[HSE06 on r²SCAN geometries] amorphous InGaO_x (In/Ga = 3/1), O atom (bonded to 1 In and 2 Ga; 3.22 Å from the defect) at an O vacancy holding one H (charge -1; as H on metal; the missing O was bonded to 3 In and 1 Ga; nearest metals Ga at 1.6 Å, In at 2.3 Å, In at 2.6 Å, In at 3.0 Å and In at 3.6 Å) (remark: such values missed their lab check; a learned potential made the glass; it may ionize in a larger cell; metals trap two of the electrons, and in HSE06 such forms are almost never as stable as charge +1): quadrupole coupling C_Q of ¹⁷O = 6.07 MHz
[LAK on r²SCAN geometries] amorphous 2:1:1 indium-gallium-zinc oxide, O atom (bonded to 3 In and 1 Ga; 3.69 Å from the defect) at interstitial H (charge +1; as a hydroxyl; nearest metals Ga at 2.5 Å, In at 2.7 Å, In at 3.0 Å, In at 3.3 Å and Zn at 3.5 Å) (remark: such values missed their lab check; a learned potential made the glass): quadrupole coupling C_Q of ¹⁷O = -3.03 MHz
[HSE06 on r²SCAN geometries] amorphous InGaZnO4 (cooled at 270 K/ps), O atom (bonded to 1 Ga and 3 Zn; 3.25 Å from the defect) at an O vacancy (charge 0; the missing O was bonded to 1 In, 1 Ga and 2 Zn; nearest metals In at 1.6 Å, Zn at 1.8 Å, Ga at 2.3 Å, Zn at 2.8 Å and Ga at 3.4 Å) (remark: such values missed their lab check; a learned potential made the glass): quadrupole coupling C_Q of ¹⁷O = -3.62 MHz
[HSE06 on r²SCAN geometries] amorphous In-Ga-Zn oxide (In:Ga:Zn = 4:2:3), O atom (bonded to 2 In and 2 Zn; 3.01 Å from the defect) at an O vacancy (charge 0; the missing O was bonded to 2 In and 1 Ga; nearest metals Ga at 1.6 Å, In at 1.8 Å, In at 1.9 Å, In at 3.1 Å and Ga at 3.3 Å) (remark: such values missed their lab check; a learned potential made the glass): quadrupole coupling C_Q of ¹⁷O = -3.51 MHz
[LAK on r²SCAN geometries] amorphous InGaO_x (In/Ga = 1/2), O atom (bonded to 2 In and 1 Ga at 1.92 to 2.14 Å), defect-free quenched configuration #2 (remark: such values missed their lab check; a learned potential made the glass): quadrupole coupling C_Q of ¹⁷O = 5.17 MHz
[HSE06 on r²SCAN geometries] amorphous 2:2:1 indium-gallium-zinc oxide, O atom (bonded to 2 In and 1 Ga; 3.59 Å from the defect) at interstitial H (charge +1; as a hydroxyl; nearest metals Ga at 2.3 Å, Ga at 2.3 Å, Zn at 2.4 Å, Zn at 2.5 Å and In at 2.6 Å) (remark: such values missed their lab check; a learned potential made the glass; includes a lasting rearrangement of the glass): quadrupole coupling C_Q of ¹⁷O = 5.05 MHz
[r2SCAN] amorphous 3:1:2 indium-gallium-zinc oxide, O atom (bonded to 1 In, 1 Ga and 2 Zn; 2.48 Å from the defect) at interstitial H (charge +1; as a hydroxyl; nearest metals Zn at 2.4 Å, In at 2.5 Å, Ga at 2.6 Å, Ga at 2.9 Å and In at 2.9 Å) (remark: such values missed their lab check; a learned potential made the glass; includes a lasting rearrangement of the glass): quadrupole coupling C_Q of ¹⁷O = 1.69 MHz, field-gradient asymmetry η = 0.88
[LAK on r²SCAN geometries] amorphous 5:1:6 indium-gallium-zinc oxide, O atom (bonded to 3 In and 1 Zn; to 2 In and 1 Zn without the defect; 3.42 Å from the defect) at an O vacancy holding one H (charge -1; as H on metal; the missing O was bonded to 2 In and 2 Zn; nearest metals Zn at 2.0 Å, Zn at 2.1 Å, In at 2.1 Å, In at 2.3 Å and In at 3.7 Å) (remark: such values missed their lab check; a learned potential made the glass; metals trap two of the electrons, and in HSE06 such forms are almost never as stable as charge +1; includes a lasting rearrangement of the glass): quadrupole coupling C_Q of ¹⁷O = 1.78 MHz